Relaxed structures from a DFT study of Bi on Si's site at the Frank partial of vacancy type in Si (Fd-3m)

They can include metastable forms and reference structures, such as a clean host or a free molecule. Learned potentials proposed many of the starting structures, and made any amorphous part.

The defect in the dipole's cell (BiSi615, charge +1), relaxed in r2SCAN:
616
Lattice="21.269 -20.057 -2.2998 19.0102 20.057 1.6686 0 0 15.3992" pbc="T T T"
Si 31.866 -7.06 -0.556
Si 34.045 -6.062 -0.586
Si 34.063 -3.67 -0.604
Si 29.571 -3.195 -0.6
Si 36.292 -2.794 -0.622
Si 23.005 -13.382 -0.361
Si 23.031 -11.031 -0.365
Si 29.718 -10.599 -0.447
Si 25.259 -10.162 -0.395
Si 25.286 -7.805 -0.395
Si 20.738 -7.296 -0.357
Si 27.476 -6.811 -0.434
Si 20.728 -4.99 -0.353
Si 27.492 -4.44 -0.417
Si 22.928 -4.214 -0.362
Si 18.593 -1.135 -0.366
Si 18.466 -17.278 -0.327
Si 20.732 -16.521 -0.342
Si 20.75 -14.171 -0.339
Si 16.194 -13.317 -0.3
Si 16.203 -10.955 -0.293
Si 18.486 -10.339 -0.329
Si 18.499 -8.02 -0.336
Si 14.02 -6.878 -0.293
Si 14.036 -4.544 -0.329
Si 16.342 -4.169 -0.344
Si 22.752 -1.935 -0.291
Si 11.76 -9.708 -0.192
Si 11.731 -7.321 -0.163
Si 24.861 -1.114 -0.216
Si 7.358 -6.047 -0.083
Si 24.837 1.153 -0.119
Si 7.394 -3.631 -0.043
Si 9.664 -2.883 -0.048
Si 2.825 -0.381 0.042
Si 27.118 1.385 0.042
Si 7.315 0.44 0.129
Si 9.55 -0.347 0.241
Si 30.739 0.345 1.075
Si 32.975 -0.434 1.195
Si 30.737 -3.905 1.327
Si 32.915 -2.875 1.306
Si 13.178 -1.366 1.276
Si 39.713 -0.381 1.304
Si 37.468 0.395 1.282
Si 30.725 -6.332 1.372
Si 15.456 -1.138 1.433
Si 30.625 2.905 1.425
Si 32.895 3.664 1.369
Si 32.928 6.083 1.414
Si 26.376 -13.255 1.537
Si 26.401 -10.88 1.525
Si 28.581 -9.883 1.484
Si 28.616 -7.495 1.48
Si 24.124 -7.138 1.538
Si 26.306 -3.862 1.532
Si 15.431 1.127 1.53
Si 28.537 7.392 1.518
Si 28.516 9.771 1.53
Si 21.876 -17.286 1.579
Si 24.131 -16.487 1.57
Si 17.326 -14.123 1.616
Si 24.148 -14.124 1.561
Si 19.603 -13.421 1.589
Si 19.627 -11.082 1.591
Si 21.881 -10.314 1.564
Si 15.111 -10.093 1.639
Si 21.897 -7.982 1.563
Si 15.108 -7.748 1.626
Si 17.397 -7.241 1.592
Si 17.417 -4.944 1.581
Si 24.118 -4.81 1.555
Si 19.635 -4.226 1.575
Si 12.967 -3.653 1.594
Si 19.605 -1.921 1.567
Si 21.747 -1.149 1.629
Si 17.539 1.949 1.605
Si 26.253 6.915 1.62
Si 24.079 10.984 1.618
Si 24.095 13.346 1.625
Si 12.837 -10.641 1.713
Si 26.067 -1.573 1.714
Si 21.696 1.15 1.68
Si 17.355 4.227 1.679
Si 23.914 4.19 1.675
Si 12.774 4.42 1.738
Si 26.207 4.583 1.682
Si 19.553 5.007 1.67
Si 19.544 7.313 1.677
Si 14.992 7.805 1.714
Si 21.781 8.042 1.658
Si 15.026 10.164 1.714
Si 21.799 10.361 1.651
Si 17.252 11.042 1.685
Si 17.284 13.394 1.682
Si 19.538 14.187 1.662
Si 19.569 16.537 1.668
Si 21.841 17.293 1.66
Si 8.412 -6.985 1.828
Si 10.658 -6.365 1.787
Si 10.663 -3.947 1.836
Si 23.838 1.917 1.785
Si 12.803 6.797 1.753
Si 10.569 10.593 1.767
Si 3.98 -3.55 1.91
Si 6.25 -2.799 1.899
Si 4.001 2.802 1.944
Si 10.694 3.145 1.931
Si 6.236 3.661 1.934
Si 6.245 6.055 1.909
Si 8.423 7.054 1.877
Si 6.199 -0.387 2.029
Si 27.681 0.132 2.026
Si 3.963 0.409 1.979
Si 10.568 0.681 2.222
Si 29.717 -0.676 2.945
Si 12.606 -0.118 3.143
Si 34.09 0.403 3.144
Si 34.053 -3.655 3.236
Si 29.589 -3.147 3.238
Si 36.287 -2.79 3.226
Si 36.326 -0.396 3.191
Si 31.867 -7.059 3.294
Si 34.042 -6.052 3.26
Si 34.038 2.818 3.274
Si 36.31 3.57 3.262
Si 29.719 -10.598 3.403
Si 27.481 -6.796 3.416
Si 27.508 -4.418 3.43
Si 16.451 -1.901 3.378
Si 14.224 1.583 3.45
Si 29.615 3.983 3.366
Si 29.624 6.406 3.395
Si 31.869 7.027 3.353
Si 18.447 -17.277 3.511
Si 20.721 -16.522 3.503
Si 20.748 -14.172 3.509
Si 23.004 -13.382 3.488
Si 16.189 -13.32 3.547
Si 23.032 -11.03 3.484
Si 18.483 -10.34 3.521
Si 25.26 -10.158 3.455
Si 18.497 -8.022 3.513
Si 25.29 -7.799 3.455
Si 20.736 -7.298 3.492
Si 20.725 -4.991 3.497
Si 14.035 -4.546 3.52
Si 16.341 -4.17 3.505
Si 22.925 -4.216 3.489
Si 18.593 -1.137 3.482
Si 18.542 1.163 3.534
Si 25.169 10.124 3.536
Si 27.439 10.688 3.47
Si 16.201 -10.958 3.556
Si 14.019 -6.88 3.556
Si 22.749 -1.936 3.559
Si 24.856 -1.115 3.633
Si 20.683 1.936 3.596
Si 27.31 3.675 3.583
Si 13.972 3.867 3.638
Si 20.636 4.241 3.596
Si 16.159 4.819 3.613
Si 22.848 4.966 3.598
Si 16.158 7.146 3.631
Si 22.88 7.264 3.581
Si 25.168 7.78 3.551
Si 18.383 7.996 3.606
Si 18.403 10.328 3.606
Si 13.886 10.88 3.646
Si 20.655 11.101 3.58
Si 13.916 13.256 3.637
Si 20.684 13.439 3.582
Si 16.14 14.134 3.61
Si 22.96 14.144 3.558
Si 16.165 16.497 3.604
Si 18.421 17.299 3.596
Si 11.759 -9.711 3.655
Si 11.729 -7.323 3.686
Si 24.83 1.151 3.732
Si 11.669 7.49 3.691
Si 11.707 9.879 3.686
Si 7.357 -6.043 3.766
Si 7.394 -3.628 3.807
Si 9.664 -2.883 3.802
Si 9.551 3.892 3.85
Si 9.563 6.322 3.8
Si 2.826 -0.38 3.892
Si 0.58 0.394 3.869
Si 27.107 1.384 3.891
Si 7.371 2.876 3.862
Si 7.315 0.44 3.979
Si 9.55 -0.347 4.09
Si 30.737 0.359 4.923
Si 32.971 -0.43 5.04
Si 13.178 -1.367 5.125
Si 37.463 0.395 5.128
Si 30.724 -6.324 5.217
Si 30.737 -3.892 5.167
Si 32.916 -2.869 5.156
Si 39.71 -0.38 5.153
Si 30.622 2.902 5.224
Si 32.89 3.656 5.215
Si 28.582 -9.88 5.333
Si 28.617 -7.491 5.327
Si 15.456 -1.138 5.282
Si 32.925 6.076 5.257
Si 28.547 7.362 5.339
Si 21.875 -17.286 5.421
Si 24.131 -16.487 5.416
Si 24.149 -14.124 5.409
Si 19.603 -13.421 5.438
Si 26.376 -13.255 5.385
Si 19.627 -11.082 5.44
Si 26.401 -10.879 5.374
Si 21.881 -10.314 5.413
Si 21.898 -7.982 5.412
Si 17.396 -7.242 5.441
Si 24.124 -7.137 5.387
Si 17.416 -4.944 5.431
Si 24.12 -4.81 5.403
Si 19.633 -4.227 5.425
Si 26.309 -3.861 5.378
Si 12.967 -3.654 5.443
Si 19.602 -1.921 5.417
Si 15.431 1.127 5.38
Si 28.52 9.75 5.369
Si 17.325 -14.123 5.462
Si 15.11 -10.093 5.488
Si 15.107 -7.749 5.475
Si 21.743 -1.149 5.478
Si 21.693 1.15 5.531
Si 17.538 1.949 5.455
Si 17.349 4.226 5.529
Si 23.936 4.187 5.514
Si 26.24 4.57 5.503
Si 19.544 5.007 5.521
Si 26.26 6.905 5.466
Si 19.543 7.313 5.527
Si 21.78 8.044 5.507
Si 21.797 10.362 5.5
Si 17.253 11.042 5.536
Si 24.077 10.986 5.467
Si 24.095 13.347 5.475
Si 17.285 13.394 5.532
Si 19.539 14.187 5.512
Si 19.569 16.537 5.518
Si 21.841 17.293 5.511
Si 12.836 -10.642 5.561
Si 10.658 -6.366 5.636
Si 26.063 -1.574 5.563
Si 23.834 1.916 5.635
Si 12.775 4.419 5.588
Si 12.804 6.796 5.602
Si 14.993 7.804 5.564
Si 15.027 10.163 5.565
Si 10.57 10.594 5.617
Si 8.412 -6.987 5.672
Si 10.663 -3.947 5.685
Si 6.25 -2.799 5.749
Si 8.424 7.055 5.726
Si 3.981 -3.55 5.76
Si 3.964 0.409 5.829
Si 4.005 2.802 5.793
Si 10.695 3.145 5.782
Si 6.238 3.661 5.784
Si 6.246 6.055 5.759
Si 6.2 -0.387 5.879
Si 27.679 0.128 5.869
Si 10.568 0.68 6.072
Si 29.715 -0.679 6.784
Si 36.325 -0.396 7.04
Si 12.606 -0.119 6.993
Si 34.088 0.402 6.989
Si 31.869 -7.063 7.135
Si 34.043 -6.053 7.108
Si 34.054 -3.656 7.083
Si 29.59 -3.149 7.084
Si 36.287 -2.791 7.076
Si 34.037 2.817 7.12
Si 36.308 3.57 7.111
Si 16.451 -1.9 7.229
Si 29.614 3.98 7.165
Si 29.623 6.402 7.233
Si 31.868 7.026 7.195
Si 18.465 -17.278 7.349
Si 20.732 -16.521 7.347
Si 23.005 -13.381 7.337
Si 23.033 -11.029 7.333
Si 29.719 -10.599 7.25
Si 25.261 -10.158 7.304
Si 25.291 -7.799 7.303
Si 20.736 -7.298 7.341
Si 27.481 -6.796 7.263
Si 20.725 -4.991 7.346
Si 27.508 -4.419 7.277
Si 22.925 -4.216 7.336
Si 18.593 -1.136 7.333
Si 14.223 1.582 7.3
Si 27.44 10.685 7.306
Si 20.751 -14.171 7.356
Si 16.193 -13.318 7.395
Si 16.202 -10.956 7.404
Si 18.485 -10.339 7.37
Si 18.497 -8.021 7.363
Si 14.019 -6.879 7.405
Si 14.035 -4.545 7.37
Si 16.341 -4.169 7.355
Si 22.744 -1.937 7.407
Si 18.541 1.163 7.385
Si 20.682 1.936 7.447
Si 27.312 3.672 7.424
Si 20.638 4.241 7.439
Si 22.85 4.965 7.43
Si 22.881 7.263 7.427
Si 25.169 7.779 7.393
Si 25.169 10.123 7.382
Si 20.656 11.101 7.43
Si 20.684 13.439 7.432
Si 22.96 14.144 7.408
Si 18.419 17.3 7.445
Si 11.759 -9.71 7.503
Si 11.73 -7.322 7.536
Si 24.851 -1.115 7.481
Si 13.972 3.866 7.489
Si 16.159 4.818 7.465
Si 16.159 7.145 7.481
Si 11.67 7.489 7.54
Si 18.383 7.996 7.456
Si 11.709 9.877 7.533
Si 18.404 10.328 7.456
Si 13.885 10.883 7.494
Si 13.914 13.26 7.482
Si 16.14 14.135 7.459
Si 16.162 16.499 7.451
Si 7.358 -6.048 7.615
Si 24.83 1.151 7.581
Si 9.564 6.321 7.65
Si 7.394 -3.631 7.657
Si 9.664 -2.883 7.652
Si 2.826 -0.381 7.741
Si 0.58 0.394 7.716
Si 27.109 1.381 7.735
Si 7.371 2.875 7.712
Si 9.551 3.891 7.7
Si 7.316 0.44 7.829
Si 9.55 -0.347 7.94
Si 30.733 0.345 8.764
Si 32.971 -0.435 8.885
Si 30.744 -3.914 9.003
Si 32.917 -2.876 9.006
Si 13.178 -1.367 8.975
Si 39.713 -0.381 9.001
Si 37.468 0.395 8.974
Si 30.622 2.905 9.027
Si 30.728 -6.339 9.06
Si 15.456 -1.138 9.133
Si 32.892 3.662 9.06
Si 32.927 6.081 9.101
Si 26.375 -13.256 9.235
Si 26.401 -10.88 9.223
Si 28.581 -9.884 9.181
Si 28.617 -7.496 9.174
Si 24.124 -7.138 9.236
Si 26.306 -3.865 9.225
Si 15.431 1.127 9.23
Si 28.539 7.383 9.166
Si 28.516 9.764 9.211
Si 21.872 -17.287 9.274
Si 24.129 -16.487 9.267
Si 17.331 -14.118 9.309
Si 24.147 -14.125 9.259
Si 19.608 -13.418 9.287
Si 19.63 -11.079 9.289
Si 21.883 -10.313 9.263
Si 15.114 -10.09 9.337
Si 21.898 -7.981 9.261
Si 15.108 -7.746 9.325
Si 17.398 -7.24 9.291
Si 17.417 -4.943 9.28
Si 24.118 -4.811 9.251
Si 19.635 -4.226 9.275
Si 12.967 -3.654 9.293
Si 19.604 -1.92 9.268
Si 21.745 -1.149 9.33
Si 17.538 1.949 9.306
Si 26.214 4.577 9.329
Si 26.256 6.911 9.312
Si 21.799 10.36 9.35
Si 24.079 10.984 9.315
Si 24.095 13.345 9.324
Si 12.839 -10.637 9.411
Si 26.051 -1.58 9.412
Si 21.695 1.151 9.382
Si 17.355 4.227 9.379
Si 23.918 4.189 9.353
Si 12.774 4.419 9.438
Si 19.553 5.006 9.37
Si 19.545 7.313 9.376
Si 14.993 7.804 9.413
Si 21.782 8.042 9.355
Si 15.027 10.163 9.413
Si 17.253 11.042 9.385
Si 17.285 13.394 9.38
Si 19.539 14.187 9.361
Si 19.569 16.537 9.367
Si 21.841 17.293 9.36
Si 8.413 -6.989 9.524
Si 10.658 -6.366 9.486
Si 10.663 -3.948 9.535
Si 23.837 1.918 9.485
Si 12.804 6.796 9.453
Si 10.571 10.591 9.463
Si 3.98 -3.55 9.609
Si 6.25 -2.8 9.598
Si 4.001 2.801 9.642
Si 10.694 3.145 9.632
Si 6.236 3.661 9.633
Si 6.245 6.055 9.608
Si 8.423 7.054 9.575
Si 6.199 -0.387 9.728
Si 27.667 0.119 9.715
Si 3.963 0.409 9.678
Si 10.568 0.68 9.922
Si 29.692 -0.768 10.576
Si 12.606 -0.119 10.843
Si 34.098 0.397 10.831
Si 34.062 -3.671 10.925
Si 29.582 -3.208 10.92
Si 36.291 -2.794 10.925
Si 36.334 -0.399 10.887
Si 34.081 2.816 10.94
Si 36.341 3.573 10.947
Si 29.518 4.074 10.856
Si 31.866 -7.06 10.989
Si 34.045 -6.063 10.956
Si 31.875 7.031 11.039
Si 29.718 -10.599 11.101
Si 27.477 -6.811 11.113
Si 27.495 -4.44 11.126
Si 16.452 -1.9 11.079
Si 29.614 6.458 11.069
Si 18.455 -17.279 11.21
Si 20.726 -16.522 11.202
Si 20.749 -14.172 11.208
Si 23.004 -13.383 11.188
Si 16.214 -13.3 11.247
Si 23.031 -11.032 11.183
Si 18.494 -10.331 11.22
Si 25.259 -10.163 11.154
Si 18.502 -8.014 11.213
Si 25.287 -7.805 11.153
Si 20.741 -7.293 11.191
Si 20.729 -4.988 11.197
Si 14.036 -4.545 11.22
Si 16.341 -4.169 11.205
Si 22.929 -4.213 11.187
Si 18.593 -1.136 11.184
Si 18.542 1.164 11.235
Si 14.223 1.583 11.15
Si 25.168 7.78 11.242
Si 25.17 10.124 11.232
Si 27.441 10.681 11.159
Si 16.213 -10.941 11.255
Si 14.02 -6.878 11.256
Si 22.748 -1.934 11.26
Si 24.856 -1.112 11.336
Si 20.684 1.937 11.297
Si 27.264 3.679 11.253
Si 13.973 3.867 11.338
Si 20.645 4.242 11.292
Si 16.161 4.819 11.314
Si 22.86 4.965 11.286
Si 16.159 7.146 11.33
Si 22.882 7.263 11.277
Si 18.384 7.995 11.306
Si 18.404 10.328 11.305
Si 13.886 10.88 11.342
Si 20.656 11.1 11.28
Si 13.916 13.256 11.328
Si 20.684 13.439 11.281
Si 16.14 14.134 11.308
Si 22.961 14.144 11.257
Si 16.164 16.497 11.299
Si 18.421 17.299 11.294
Si 11.761 -9.709 11.354
Si 11.73 -7.322 11.386
Si 24.84 1.155 11.429
Si 11.669 7.49 11.39
Si 11.707 9.879 11.383
Si 7.359 -6.048 11.465
Si 7.394 -3.631 11.506
Si 9.664 -2.883 11.502
Si 9.55 3.892 11.55
Si 9.563 6.322 11.499
Si 2.825 -0.381 11.591
Si 0.579 0.393 11.566
Si 27.125 1.381 11.583
Si 7.37 2.875 11.562
Si 7.315 0.44 11.679
Si 9.55 -0.347 11.79
Si 30.754 0.009 12.595
Si 33.039 -0.483 12.739
Si 13.178 -1.367 12.825
Si 37.466 0.394 12.827
Si 30.724 -6.333 12.917
Si 30.733 -3.903 12.87
Si 32.937 -2.913 12.858
Si 39.712 -0.381 12.852
Si 33.092 3.724 12.912
Si 28.581 -9.885 13.032
Si 28.615 -7.497 13.027
Si 15.456 -1.138 12.983
Bi 30.575 2.816 12.956
Si 32.946 6.122 12.956
Si 28.537 7.374 13.038
Si 21.872 -17.287 13.125
Si 24.129 -16.488 13.118
Si 24.147 -14.125 13.11
Si 19.608 -13.418 13.139
Si 26.375 -13.256 13.085
Si 19.63 -11.079 13.141
Si 26.4 -10.881 13.074
Si 21.883 -10.313 13.113
Si 21.899 -7.981 13.112
Si 17.4 -7.238 13.141
Si 24.125 -7.137 13.087
Si 17.419 -4.941 13.131
Si 24.12 -4.81 13.102
Si 19.636 -4.224 13.125
Si 26.31 -3.863 13.078
Si 12.967 -3.654 13.143
Si 19.605 -1.919 13.118
Si 15.431 1.127 13.08
Si 28.519 9.759 13.068
Si 17.331 -14.119 13.168
Si 15.117 -10.087 13.189
Si 15.11 -7.743 13.176
Si 21.747 -1.147 13.181
Si 21.699 1.153 13.23
Si 17.538 1.949 13.155
Si 17.355 4.227 13.229
Si 23.936 4.189 13.212
Si 26.238 4.584 13.198
Si 19.553 5.007 13.22
Si 26.252 6.916 13.166
Si 19.545 7.313 13.226
Si 21.782 8.042 13.206
Si 21.799 10.36 13.2
Si 17.253 11.042 13.235
Si 24.079 10.984 13.166
Si 24.095 13.345 13.174
Si 17.284 13.394 13.23
Si 19.539 14.187 13.211
Si 19.569 16.537 13.217
Si 21.841 17.293 13.21
Si 12.842 -10.632 13.262
Si 10.658 -6.366 13.336
Si 26.069 -1.574 13.262
Si 23.843 1.918 13.334
Si 12.774 4.42 13.288
Si 12.804 6.797 13.302
Si 14.993 7.805 13.263
Si 15.026 10.164 13.263
Si 10.569 10.593 13.315
Si 8.413 -6.989 13.374
Si 10.663 -3.947 13.385
Si 6.25 -2.8 13.448
Si 8.423 7.054 13.425
Si 3.98 -3.55 13.459
Si 3.963 0.409 13.528
Si 4.001 2.801 13.492
Si 10.694 3.145 13.481
Si 6.236 3.661 13.483
Si 6.245 6.055 13.458
Si 6.199 -0.387 13.578
Si 27.688 0.133 13.57
Si 10.568 0.681 13.772
Si 29.689 -0.749 14.527
Si 36.334 -0.399 14.743
Si 12.606 -0.118 14.693
Si 34.098 0.397 14.701
Si 36.341 3.572 14.825
Si 16.452 -1.9 14.928
Si 34.082 2.815 14.851
Si 31.879 7.036 14.908
Si 14.223 1.583 15
Si 29.615 6.482 14.967
Si 27.441 10.682 15.013
Si 18.544 1.164 15.083
Si 20.685 1.937 15.146
Si 29.513 4.106 15.116
Si 20.645 4.242 15.141
Si 22.86 4.966 15.138
Si 22.881 7.264 15.129
Si 25.167 7.781 15.098
Si 25.169 10.124 15.084
Si 20.656 11.1 15.13
Si 20.684 13.439 15.132
Si 22.96 14.144 15.107
Si 18.42 17.299 15.145
Si 27.244 3.686 15.159
Si 13.973 3.867 15.188
Si 16.161 4.819 15.163
Si 16.159 7.146 15.18
Si 11.669 7.491 15.24
Si 18.384 7.996 15.155
Si 11.706 9.88 15.234
Si 18.404 10.328 15.155
Si 13.885 10.882 15.194
Si 13.915 13.258 15.182
Si 16.14 14.133 15.159
Si 16.164 16.497 15.151
Si 9.563 6.322 15.349
Si 0.579 0.393 15.417
Si 7.37 2.876 15.412
Si 9.55 3.892 15.399
